Calculated properties

Within the bands' velocities (r²SCAN, with PBEsol's spin-orbit correction), HfZr2C (R-3m) is found to have a plasma energy in r2SCAN, with any correction for spin-orbit coupling of 3.26 eV.